crystal & space group & theory & result \\
\hline
Sr$_2$LaNpO$_6$ & P2$_1$/c & r2SCAN meta-GGA & nearest neighbours (Np–O) 2.12 Å; nearest neighbours (La–O) 2.40 Å; nearest neighbours (Sr–O) 2.48 Å \\
Y$_4$Ni$_2$C$_5$ & Pmm2 & r2SCAN meta-GGA & nearest neighbours (C–C) 1.39 Å; nearest neighbours (Ni–C) 1.93 Å; nearest neighbours (Y–C) 2.38 Å \\
FrCuThS$_3$ & Cmcm & r2SCAN+rVV10 & nearest neighbours (Cu–S) 2.32 Å; nearest neighbours (Th–S) 2.76 Å; nearest neighbours (Fr–S) 3.57 Å \\
K$_2$TlCrCl$_6$ & P2$_1$/c & r2SCAN+U+rVV10 & nearest neighbours (Cr–Cl) 2.36 Å; nearest neighbours (Tl–Cl) 3.05 Å; nearest neighbours (K–Cl) 3.08 Å \\
Tl$_3$Nd$_2$PmSe$_6$ & C2/m & r2SCAN+rVV10 & nearest neighbours (Pm–Se) 2.94 Å; nearest neighbours (Nd–Se) 2.96 Å; nearest neighbours (Tl–Se) 3.30 Å \\
Sc$_6$SeO$_{12}$ & R$\bar{3}$ & r2SCAN meta-GGA & nearest neighbours (Se–O) 1.81 Å; nearest neighbours (Sc–O) 2.02 Å \\
SrGa2Sn2 & I4/mmm & r2SCAN meta-GGA & nearest neighbours (Ga–Sn) 2.79 Å; nearest neighbours (Sr–Ga) 3.63 Å \\
K2Br3F6 & C2/c & r2SCAN meta-GGA & nearest neighbours (Br–F) 1.93 Å; nearest neighbours (K–F) 2.62 Å \\
SrAl$_3$Ge$_3$ & R$\bar{3}$ & r2SCAN meta-GGA & nearest neighbours (Al–Ge) 2.53 Å; nearest neighbours (Sr–Ge) 3.19 Å \\
ZnNi$_3$(P$_2$O$_7$)$_2$ & P2$_1$/c & r2SCAN+U & nearest neighbours (P–O) 1.50 Å; nearest neighbours (Ni–O) 2.02 Å; nearest neighbours (Zn–O) 2.12 Å \\
Ca3Al5 & Cmcm & r2SCAN meta-GGA & nearest neighbours (Al–Al) 2.69 Å; nearest neighbours (Ca–Al) 3.19 Å \\
Pt5As2 & C2/c & r2SCAN meta-GGA & nearest neighbours (Pt–As) 2.43 Å \\